Calculated properties

At the DFT-r2SCAN level, Co5Si2B (No. 140) shows a silicon electric field gradient (Vzz) of 4.19 ×10²¹ V/m², an asymmetry parameter η of the Si EFG tensor of 0.15, a boron electric field gradient (Vzz) of 0.76 ×10²¹ V/m², an asymmetry parameter η of the B EFG tensor of 0.00, a magnitude of CQ(B) of 0.749 MHz and a maximum boron nuclear quadrupole resonance (NQR) frequency of 0.374 MHz.

At the r2SCAN+rVV10 level, CsCl-type yttrium antimonide shows a spectral position of the reflectivity minimum of 720 nm and a dip reflectivity R_dip of 24 %.

According to DFT-r2SCAN, ZnGaAlF6 (No. 149) has a shortest Al–F bond length of 1.82 Å, a shortest Zn–F bond length of 2.03 Å and a shortest Ga–F bond length of 2.62 Å.

At the DFT-HSE06 level, Ca6Ni5O15 (No. 4) shows a theoretical smallest direct band-gap energy Eg,dir of 2.52 eV.

At the DFT-r2SCAN level, alpha-silicon nitride shows a DOS effective mass md* of the conduction band of 1.3 m0, a conduction-band effective DOS at 300 K of 3.8e+19 cm⁻³, an energy difference between the first and second conduction bands of 0.00 eV, a hole mass of 1.5 m0, a valence band DOS mass of 6.2 m0 and an effective valence band density of states (300 K) of 3.9e+20 cm⁻³.

At the DFT-r2SCAN level, MgAl3SiO6(BO3) (No. 62) shows a boron electric field gradient (Vzz) of 2.50 ×10²¹ V/m², an asymmetry parameter η of the B EFG tensor of 0.18, a magnitude of CQ(B) of 2.45 MHz and a maximum boron nuclear quadrupole resonance (NQR) frequency of 1.23 MHz.

At the r2SCAN shifted to the HSE06 gap level, Li3TbY2S6 (No. 12) (remark: 4f levels left out) shows a direct absorption onset at α = 1 μm⁻¹ of 3.89 eV, a theoretical absorption onset relative to the band gap of 1.02 eV, a direct absorption onset at α = 10 μm⁻¹ of 3.95 eV, a linear absorption coefficient (direct transitions, 589 nm) of 0.00 per μm and a theoretical maximum power conversion efficiency of a 0.5 μm thick solar cell from direct absorption of 0.1 %.

At the DFT-r2SCAN level, Y2HfZrN4 (P2/m) shows a theoretical SOC-corrected band gap of 0.00 eV.

At the DFT-r2SCAN level, Ag(AsF6)F (Imma) shows a ratio of bulk to shear moduli (K/G) of 2.03, a vl of 2.28 km/s, a transverse speed of sound of 1.24 km/s, an average speed of sound of 1.39 km/s, a Debye temperature of 166 K and a theoretical minimum κL of 0.43 W/(m·K).

According to r2SCAN shifted to the HSE06 gap + SOC, NaSbI4 (No. 12) has a refractive index at 589 nm at 53° to the c axis of 2.91, a refractive index at 589 nm in a direction 24° from the a axis of 3.01 and a nb(589 nm) of 3.29.

At the DFT-r2SCAN level, SbP4O12 (No. 15) shows a density of states at the Fermi level of 0.15 per eV per atom.

At the DFT-r2SCAN level, Au2CuGa (No. 123) shows a 5d orbital population per Au atom (occupied states) of 9.7, a centre of gravity of the occupied Au 5d states with respect to the Fermi energy of -5.22 eV, a 3d orbital population per Cu atom (occupied states) of 9.8, a centre of gravity of the occupied Cu 3d states with respect to the Fermi energy of -2.70 eV, a 4s orbital population per Ga atom (occupied states) of 1.4 and a centre of gravity of the occupied Ga 4s states with respect to the Fermi energy of -7.06 eV.